First-principles data

HSE12s gives BaB6 (space group Pm-3m) a calculated minimum direct energy gap of 0.296 eV. CHGNet 0.3.0 (machine-learned potential) gives the (010) surface plane of NaNiO2 (space group Pmmn) (11.3 Å thick layer) an E_surf of 0.31 J m⁻². LDA predicts that the (110) surface plane of IrCuO4 (space group I41md) (4.4 Å thick layer) has a N(E) within ~0.2 eV of EF of 1.034 states/eV per atom. PBEsol predicts that the (10-10) surface plane of Mg3La3Pt2Pd (space group P-62m) (6.6 Å thick layer) has a N(E) within ~0.2 eV of EF of 0.751 states/eV per atom. HSE06 predicts that the (10-10) surface plane of Sc3Ru3Ge2Si (space group P-62m) (6.0 Å thick layer) (remark: doubtful: it includes the strain energy of another functional's geometry) has an E_surf of 2.19 J m⁻². TPSSh predicts that a P atom occupying an O lattice site (P_O) (next to 4 La) in La2Zr2O7 (space group Fd-3m) (1 in every 28 substituted) has a calculated largest eigenvalue gap in the neighborhood of the Fermi level of 2.747 eV, a calculated energy of the lowest unoccupied state relative to the highest occupied state of 1.181 eV, a net magnetic moment of the simulation cell (spin only) of 1 μ_B and a highest spin magnetic moment among all atomic sites of 0.330 μ_B. r2SCAN predicts that YTa2Ge2 (space group I4/mmm) has a V/N of 19.4 Å³/atom. TASK gives β-Sn3N4 (space group P63/m) a CBM effective mass of 0.15 m_e. r2SCAN+D3(BJ) gives In5AlP3Sb3 (space group Cm) a calculated largest eigenvalue gap in the neighborhood of the Fermi level of 0.370 eV and a calculated energy of the lowest unoccupied state relative to the highest occupied state of 0.370 eV. LDA gives the (010) surface plane of Cr2Ag2SbS6 (space group C2/m) (5.4 Å thick layer) a highest spin magnetic moment among all atomic sites of 2.996 μ_B. BEEF-vdW gives a neutral Cu-on-Pt antisite (Cu_Pt) (site 2 of 4) in Pt7Cu4 (space group P-1) (33 atoms per supercell) a N(E) within ~0.4 eV of EF of 0.851 states/eV per atom. PBEsol predicts that the (001) surface plane of Sc2MoO6 (space group P42/mnm) (13.9 Å thick layer) has a calculated minimum direct energy gap of 1.793 eV. SevenNet-0 (machine-learned potential) gives Lu2Ge2O7 (space group C2/m) a K0 of 138 GPa. r2SCAN predicts that a Sc atom occupying a Tb lattice site (Sc_Tb) in TbCu4In (space group F-43m) (1 in every 4 substituted) has a N(E) within ~0.4 eV of EF of 0.273 states/eV per atom, a spin polarisation of the electronic states near the Fermi level of -35.27 %, a net magnetic moment of the simulation cell (spin only) of 18.1 μ_B and a highest spin magnetic moment among all atomic sites of 5.853 μ_B. HSE06 predicts that the (010) surface of AgCoF4 (space group Cmmm) (14.5 Å film) (remark: not the ground state) has a highest spin magnetic moment among all atomic sites of 3.267 μ_B. LDA predicts that CsBr2F (space group P4/mmm) (remark: doubtful) has a direction-averaged hole mass mh (harmonic mean) of 1.741 m_e.